Calculated properties

| Compound | Case | Functional | Remark | Result |
|---|---|---|---|---|
| Sb_5 on a bare (110)-oriented rutile TiO2 substrate | lowest-energy structure found, unreacted with the surface | r2SCAN+rVV10 | this method missed its lab check; depends on the slab's thickness | binding energy per atom against isolated adatoms (positive if bound) 1.19 eV; energy to detach one atom as an isolated adatom 1.30 eV; binding energy per atom against free atoms (positive if bound) 2.50 eV; energy to split into adsorbed clusters of 3 and 2 atoms 1.35 eV |
| 5-atom Co nanocluster on the (101) face of α-cristobalite SiO2 carrying 2.4 Me3SiO groups/nm² and 2.4 OH groups/nm² | lowest-energy structure found, unreacted with the surface | r2SCAN+rVV10 | this method missed its lab check; may include a change of the surface itself; an atom lies within the surface; rests on an intact structure that is metastable against reacting with the surface | binding energy per atom against isolated adatoms (positive if bound) 1.67 eV; energy to detach one atom as an isolated adatom 2.23 eV; binding energy per atom against free atoms (positive if bound) 2.47 eV; energy to split into adsorbed clusters of 3 and 2 atoms 2.79 eV |
| a 3-atom Mo cluster on bare monoclinic WO3(001) | lowest form found, unreacted with the surface | r2SCAN+rVV10 | this method missed its lab check; an atom lies within the surface; may include a change of the surface itself; rests on an intact structure that is metastable against reacting with the surface | binding energy per atom against isolated adatoms (positive if bound) -0.33 eV |
| cluster of 2 iron atoms on an octahedrally coordinated (1T) HfS2 monolayer | lowest-energy structure found, unreacted with the surface | DFT-PBEsol | the same calculation in r2SCAN+rVV10 missed its lab check; rests on an intact structure that is metastable against reacting with the surface | binding energy per atom against isolated adatoms (positive if bound) -0.49 eV; energy to detach one atom as an isolated adatom -0.97 eV; energy per atom relative to the bulk metal 1.47 eV; binding energy per atom against free atoms (positive if bound) 4.19 eV |
| 4-atom Zn nanocluster on the CH3-capped Si(111) surface, one CH3 per top Si atom | lowest-energy structure found, unreacted with the surface | DFT-PBEsol | the same calculation in r2SCAN+rVV10 missed its lab check | binding energy per atom against isolated adatoms (positive if bound) 0.37 eV; energy per atom relative to the bulk metal 1.17 eV; binding energy per atom against free atoms (positive if bound) 0.41 eV; energy to split into adsorbed clusters of 2 and 2 atoms 1.20 eV |
| a 6-atom Bi cluster on bare MgO(100) | lowest form found, unreacted with the surface | rev-vdW-DF2 | the same calculation in r2SCAN+rVV10 missed its lab check | binding energy per atom against isolated adatoms (positive if bound) 1.84 eV; energy to detach one atom as an isolated adatom 2.31 eV; binding energy per atom against free atoms (positive if bound) 2.36 eV; energy to split into adsorbed clusters of 4 and 2 atoms 1.08 eV; energy to split into adsorbed clusters of 3 and 3 atoms 1.92 eV |
| Pd_5 cluster on the clean wurtzite ZnO(10-10) surface | lowest-energy structure found, unreacted with the surface | r2SCAN+rVV10 | this method missed its lab check | binding energy per atom against isolated adatoms (positive if bound) 0.90 eV; energy to detach one atom as an isolated adatom 1.26 eV; binding energy per atom against free atoms (positive if bound) 3.12 eV; energy to split into adsorbed clusters of 3 and 2 atoms 1.80 eV |
| silver cluster (n = 5) on a bare RuAl(110) substrate | lowest-energy structure found, unreacted with the surface | DFT-PBEsol | the same calculation in r2SCAN+rVV10 missed its lab check | binding energy per atom against isolated adatoms (positive if bound) 0.27 eV; energy to detach one atom as an isolated adatom 0.42 eV; energy per atom relative to the bulk metal 0.02 eV; binding energy per atom against free atoms (positive if bound) 3.06 eV; energy to split into adsorbed clusters of 3 and 2 atoms 0.58 eV |
| copper cluster (n = 6) on a bare RuO2(110) substrate | lowest-energy structure found, unreacted with the surface | r2SCAN+rVV10 | this method missed its lab check; the slab's magnetism may be an artefact | binding energy per atom against isolated adatoms (positive if bound) 0.81 eV; energy to detach one atom as an isolated adatom 0.67 eV |
| zinc cluster (n = 4) on a bare TiC(100) substrate | lowest-energy structure found, unreacted with the surface | r2SCAN+rVV10 | this method missed its lab check | binding energy per atom against isolated adatoms (positive if bound) 0.84 eV; energy to detach one atom as an isolated adatom 1.12 eV; energy per atom relative to the bulk metal 0.43 eV; binding energy per atom against free atoms (positive if bound) 1.26 eV; energy to split into adsorbed clusters of 2 and 2 atoms 1.21 eV |
| Zn_5 cluster adsorbed on Ta(110) | lowest-energy structure found, unreacted with the surface | DFT-PBEsol | the same calculation in r2SCAN+rVV10 missed its lab check | binding energy per atom against isolated adatoms (positive if bound) 0.12 eV; energy to detach one atom as an isolated adatom 0.19 eV; energy per atom relative to the bulk metal -0.33 eV; binding energy per atom against free atoms (positive if bound) 1.91 eV; energy to split into adsorbed clusters of 3 and 2 atoms 0.23 eV |
| Zn_3 cluster adsorbed on Ti(0001) | lowest-energy structure found, unreacted with the surface | DFT-PBEsol | the same calculation in r2SCAN+rVV10 missed its lab check; the program warned about an electronic state; the slab's magnetism may be an artefact | binding energy per atom against isolated adatoms (positive if bound) 0.06 eV; energy to detach one atom as an isolated adatom 0.12 eV; energy per atom relative to the bulk metal -0.35 eV; binding energy per atom against free atoms (positive if bound) 1.93 eV |
| supported Zn_2 cluster on W(110) with a half-monolayer (2×1) adlayer of O in 3-fold hollows | lowest-energy structure found, unreacted with the surface | RPBE | the same calculation in r2SCAN+rVV10 missed its lab check | binding energy per atom against isolated adatoms (positive if bound) 0.11 eV; energy to detach one atom as an isolated adatom 0.22 eV; energy per atom relative to the bulk metal 0.27 eV; binding energy per atom against free atoms (positive if bound) 0.47 eV |
| 6-atom bismuth cluster supported on clean CoSi2(111) with Si-Co-Si trilayer termination | lowest-energy structure found, unreacted with the surface | RPBE | the same calculation in r2SCAN+rVV10 missed its lab check; a larger cell may hold a lower, longer shape | binding energy per atom against isolated adatoms (positive if bound) -0.30 eV; energy to detach one atom as an isolated adatom 0.44 eV; binding energy per atom against free atoms (positive if bound) 2.82 eV; energy to split into adsorbed clusters of 4 and 2 atoms 0.12 eV; energy to split into adsorbed clusters of 3 and 3 atoms -0.59 eV |
| a 6-atom Re cluster on monolayer MoSe2 | lowest form found, unreacted with the surface | rev-vdW-DF2 | the same calculation in r2SCAN+rVV10 missed its lab check; rests on an intact structure that is metastable against reacting with the surface | binding energy per atom against isolated adatoms (positive if bound) 3.55 eV; energy to detach one atom as an isolated adatom 5.24 eV; energy to split into adsorbed clusters of 4 and 2 atoms 6.23 eV; energy to split into adsorbed clusters of 3 and 3 atoms 6.44 eV |
| a 4-atom Ag cluster on Mo(110), with half a layer of O in threefold hollows (2×1) | lowest form found, unreacted with the surface | RPBE | the same calculation in r2SCAN+rVV10 missed its lab check; a larger cell may hold a lower, longer shape | binding energy per atom against isolated adatoms (positive if bound) 0.08 eV; energy to detach one atom as an isolated adatom -0.05 eV; energy per atom relative to the bulk metal 0.44 eV; binding energy per atom against free atoms (positive if bound) 1.58 eV |
| cluster of 2 nickel atoms on an octahedrally coordinated (1T) PtSe2 monolayer | lowest-energy structure found, unreacted with the surface | HSE06+D3(BJ)//r2SCAN+rVV10 | the same calculation in r2SCAN+rVV10 missed its lab check; rests on an intact structure that is metastable against reacting with the surface | binding energy per atom against isolated adatoms (positive if bound) 0.27 eV; energy to detach one atom as an isolated adatom 0.53 eV; binding energy per atom against free atoms (positive if bound) 1.89 eV |
| Ir_2 cluster adsorbed on Al(111) | lowest-energy configuration found, surface reaction allowed | r2SCAN+rVV10 | this method missed its lab check; it reacts with the surface, and a lower structure may well be missing | binding energy per atom against isolated adatoms (positive if bound) 0.28 eV; energy per atom relative to the bulk metal -1.25 eV; binding energy per atom against free atoms (positive if bound) 8.82 eV |
| a 5-atom Mn cluster on TiN(111), with a full layer of F in the places of the next N | lowest form found, unreacted with the surface | r2SCAN+rVV10 | this method missed its lab check; a larger cell may hold a lower, longer shape; rests on an intact structure that is metastable against reacting with the surface; an idealized termination | binding energy per atom against isolated adatoms (positive if bound) 1.32 eV; binding energy per atom against free atoms (positive if bound) 1.47 eV; energy to split into adsorbed clusters of 3 and 2 atoms 2.68 eV |
| Mn3 cluster on freestanding monolayer MoS2 with one in 16 top S atoms missing | lowest-energy structure found, unreacted with the surface | r2SCAN+rVV10 | this method missed its lab check; each separated part has a vacancy of its own; rests on an intact structure that is metastable against reacting with the surface; the flat form isn't level | binding energy per atom against isolated adatoms (positive if bound) -1.01 eV; energy to detach one atom as an isolated adatom -1.36 eV |
| niobium cluster (n = 3) on a bare TaC(100) substrate | lowest-energy structure found, unreacted with the surface | DFT-PBEsol | the same calculation in r2SCAN+rVV10 missed its lab check | binding energy per atom against isolated adatoms (positive if bound) 1.21 eV; energy to detach one atom as an isolated adatom 1.37 eV; energy per atom relative to the bulk metal 1.41 eV |
| a 5-atom Pd cluster on Pt(111) | lowest form found, unreacted with the surface | DFT-PBEsol | the same calculation in r2SCAN+rVV10 missed its lab check | binding energy per atom against isolated adatoms (positive if bound) 0.30 eV; energy to detach one atom as an isolated adatom 0.50 eV; energy per atom relative to the bulk metal 0.48 eV; binding energy per atom against free atoms (positive if bound) 3.97 eV; energy to split into adsorbed clusters of 3 and 2 atoms 0.71 eV |
| supported Co_2 cluster on NH2- and NH-covered β-Si3N4(10-10) (4.5 and 4.5 per nm², respectively) | lowest-energy structure found, unreacted with the surface | HSE06+D3(BJ)//r2SCAN+rVV10 | the same calculation in r2SCAN+rVV10 missed its lab check; may include a change of the surface itself | binding energy per atom against isolated adatoms (positive if bound) 0.58 eV; energy to detach one atom as an isolated adatom 1.16 eV; binding energy per atom against free atoms (positive if bound) 1.65 eV |
| Sb_6 cluster adsorbed on Rh(111) | lowest-energy structure found, unreacted with the surface | RPBE | the same calculation in r2SCAN+rVV10 missed its lab check; a larger cell may hold a lower, longer shape | binding energy per atom against isolated adatoms (positive if bound) -0.15 eV; energy to detach one atom as an isolated adatom -0.50 eV; binding energy per atom against free atoms (positive if bound) 3.83 eV; energy to split into adsorbed clusters of 4 and 2 atoms -0.66 eV; energy to split into adsorbed clusters of 3 and 3 atoms -0.76 eV |